DFT-PBEsol run on diffusion of the Al vacancy along the coincidence interface of Al-terminated θ-CuAl2(001) with N-terminated WC-type TaN(0001), matched at 3:15 surface cells, rotated by 15°, TaN strained by 0.1% and -3.7% (remark: the same calculation in r2SCAN missed its lab check; an idealized interface) finished: migration barrier E_m, [010] direction = 1.25 eV, migration barrier E_m, [-100] direction = 1.25 eV, lowest activation energy for migration along the boundary minus that in the bulk = 0.73 eV, migration barrier in the easiest direction minus the bulk's, plus the segregation energy = -0.19 eV
DFT-r2SCAN run on diffusion of the N self-interstitial along the Σ17 (410)[001] symmetric tilt grain boundary in rock-salt TiN (remark: not checked against measurements; may depend on the cell's width) finished: migration barrier E_m, [1-40] direction = 3.59 eV, lowest activation energy for migration along the boundary minus that in the bulk = 0.25 eV, migration barrier in the easiest direction minus the bulk's, plus the segregation energy = -4.49 eV
RPBE on r2SCAN geometries run on RuTi (Pm-3m, no. 221), vacancy-mediated germanium diffusion, Ti-site substitutional–vacancy pair, vacancy also on the Ti site (remark: not checked against measurements; an upper bound; activation energies built on it missed their lab check) finished: migration barrier in all three dimensions = 2.51 eV, E_saddle,max (solute hops) − E_min (solute–vacancy pair) = 1.70 eV
DFT-r2SCAN run on ZrN (Fm-3m, no. 225), vacancy-mediated iron diffusion, N-site substitutional–vacancy pair, vacancy also on the N site (remark: not checked against measurements; activation energies built on it missed their lab check) finished: migration barrier in all three dimensions = 2.81 eV, E_saddle,max (solute hops) − E_min (solute–vacancy pair) = 2.12 eV
optB86b-vdW on r2SCAN geometries run on Ta4N5 (I4/m, no. 87), rhenium hopping between interstitial positions (remark: not checked against measurements; a lower path may be missing) finished: migration barrier in all three dimensions = 4.89 eV, solution energy at the highest saddle point, relative to bulk Re = 8.28 eV
RPBE on r2SCAN geometries run on Ta2AlC (P63/mmc, no. 194), molybdenum hopping between interstitial positions (remark: not checked against measurements) finished: barrier to migration parallel to the (001) plane = 0.97 eV, upper bound on the barrier to 3D long-range migration, E_m = 8.06 eV, solution energy at the highest saddle point, relative to bulk Mo = 3.64 eV
PBEsol on r2SCAN geometries run on ZrSi2 (Cmcm), V migration by the interstitial mechanism, axes c < a < b (remark: not checked against measurements) finished: barrier to migration parallel to the (010) plane = 2.96 eV, upper bound on the barrier to 3D long-range migration, E_m = 5.68 eV, solution energy at the highest saddle point, relative to bulk V = 3.95 eV
DFT-r2SCAN run on WN (Pm-3m, no. 221), beryllium hopping between interstitial positions (remark: not checked against measurements) finished: migration barrier in all three dimensions = 6.11 eV, solution energy at the highest saddle point, relative to bulk Be = 5.06 eV